DFT results

L12 Ni3Sn (Pm-3m), -0.5% biaxial strain in the (001) plane / r²SCAN / average v<sub>F</sub>: 1.534 10⁵ m/s / elastic strain energy: 0.563 meV atom⁻¹ / mean in-plane normal stress in the tension-positive convention: -1.316 GPa
Ti2ZnGa (P4/mmm), +3.6% biaxial strain in the (001) plane, other dimensions held / WC (remark: doubtful) / average v<sub>F</sub>: 2.266 10⁵ m/s
InAgSeTe (R3m, rhombohedral), +1.2% (0001) biaxial strain / PBEsol (remark: doubtful) / average v<sub>F</sub>: 3.418 10⁵ m/s
BiIn<sub>2</sub>Se (R-3m, rhombohedral) / LDA / average v<sub>F</sub>: 9.515 10⁵ m/s
Ag<sub>2</sub>Ta (Immm, orthorhombic) / LAK / average v<sub>F</sub>: 5.676 10⁵ m/s
hcp Mg (P63/mmc) / PBEsol / average v<sub>F</sub>: 10.38 10⁵ m/s
Au<sub>2</sub>Nb (P6/mmm, hexagonal), +1% (0001) biaxial strain / PBEsol (remark: doubtful) / average v<sub>F</sub>: 5.720 10⁵ m/s
B19 PtV (Pmma, orthorhombic), [100] axis strained uniaxially by +1.2% / LDA / average v<sub>F</sub>: 3.266 10⁵ m/s / elastic strain energy: 2.638 meV atom⁻¹ / stress along the uniaxial loading direction (positive for tension): 4.826 GPa
GaSnBi2 (Fm-3m) / HSE06 (remark: doubtful) / average v<sub>F</sub>: 10.99 10⁵ m/s
IrRu (P-3m1, trigonal), -1% (0001) biaxial strain / r²SCAN / average v<sub>F</sub>: 5.441 10⁵ m/s / elastic strain energy: 6.298 meV atom⁻¹ / mean in-plane normal stress in the tension-positive convention: -7.358 GPa
ordered In<sub>0.5</sub>Ga<sub>0.5</sub>As (Pmm2, orthorhombic) / PBEsol (remark: doubtful) / average v<sub>F</sub>: 10.54 10⁵ m/s
SnTi<sub>3</sub> (Pm-3m, cubic) / HISS (remark: doubtful) / average v<sub>F</sub>: 2.886 10⁵ m/s
CoSr<sub>2</sub>Ge (R3m, rhombohedral) / r2SCAN+rVV10 (remark: doubtful) / average v<sub>F</sub>: 2.997 10⁵ m/s
Ga<sub>2</sub>NiTa (P4/mmm, tetragonal) / MS2 (remark: doubtful) / average v<sub>F</sub>: 4.318 10⁵ m/s
Cu<sub>3</sub>Pt (Pm-3m, cubic), -2% (110) biaxial strain / TM (remark: doubtful) / average v<sub>F</sub>: 5.295 10⁵ m/s
YLuSi2 (Amm2) / HSEsol / average v<sub>F</sub>: 5.833 10⁵ m/s
HfSe (P6<sub>3</sub>/mmc, hexagonal) / r²SCAN (remark: doubtful) / average v<sub>F</sub>: 4.632 10⁵ m/s
AgAu<sub>2</sub>Sb (P4/mmm, tetragonal) / LDA (remark: doubtful) / average v<sub>F</sub>: 7.138 10⁵ m/s
SnHf<sub>2</sub> (I4/mmm, tetragonal) / r2SCAN+SOC / average v<sub>F</sub>: 3.305 10⁵ m/s
In<sub>2</sub>NiSn (P3m1, trigonal) / PBEsol (remark: doubtful) / average v<sub>F</sub>: 7.272 10⁵ m/s
L12 FeNi<sub>3</sub> (Pm-3m, cubic) / LDA (remark: doubtful) / average v<sub>F</sub>: 2.793 10⁵ m/s
L12 AgPt<sub>3</sub>, uniaxial [110] strain of +1%, laterally clamped / r²SCAN / average v<sub>F</sub>: 4.288 10⁵ m/s / elastic strain energy: 1.504 meV atom⁻¹ / stress along the uniaxial loading direction (positive for tension): 2.965 GPa
InBi (P-6m2), -1% uniaxial strain along [0001] / WC / average v<sub>F</sub>: 9.427 10⁵ m/s
Co<sub>3</sub>Ir (Pm-3m, cubic), using the IrPd<sub>3</sub> cell parameters / r²SCAN / average v<sub>F</sub>: 3.664 10⁵ m/s / spin polarisation of the electronic states near the Fermi level: -71.32 % / highest spin moment of any atom: 2.210 μ_B
CuCoIrW (F-43m, cubic) / MGGAC / average v<sub>F</sub>: 3.150 10⁵ m/s / spin polarisation of the electronic states near the Fermi level: 67.32 %
Ni2MnGa (I4/mmm), at 15 GPa / PBEsol / average v<sub>F</sub>: 3.809 10⁵ m/s / highest spin moment of any atom: 3.073 μ_B / MAE (positive for easy axis): -0.137 meV atom⁻¹ / MCA energy density (+ easy axis, − easy plane): -2.027 MJ/m³ / orbital moment m<sub>orb</sub> of the most strongly magnetic element: 0.023 μ_B [measured: Ni2MnGa (tetragonal martensite) at ambient pressure: ordered moment = 2.83 μB (for Mn, extrapolated to 0 K by fit, polarised neutron scattering), magnetic anisotropy constant = 0.117 MJ/m³ (single crystal, below 276 K)]
FePd<sub>2</sub>Ni (P4/mmm, tetragonal) / r²SCAN (remark: doubtful) / average v<sub>F</sub>: 3.509 10⁵ m/s
B11 AgTi (P4/nmm, tetragonal), [110] axis strained uniaxially by -0.8% / HSE06 (remark: doubtful) / average v<sub>F</sub>: 5.392 10⁵ m/s
VRh3 (Pm-3m), -1.6% biaxial strain in the (001) plane / PBEsol+SOC / average v<sub>F</sub>: 4.729 10⁵ m/s
AlCuRh<sub>2</sub> (P2/m, monoclinic), using the Ni<sub>2</sub>CuAl cell parameters / PBEsol (remark: doubtful) / average v<sub>F</sub>: 4.884 10⁵ m/s
niobium(II) sulfide (P4/nmm, tetragonal) / HSE06 (remark: doubtful) / average v<sub>F</sub>: 6.732 10⁵ m/s
Ti (P6/mmm), +1% uniaxial strain along [0001], other dimensions held / PBEsol / average v<sub>F</sub>: 2.311 10⁵ m/s / elastic strain energy: 1.378 meV atom⁻¹ / stress along the uniaxial loading direction (positive for tension): 2.541 GPa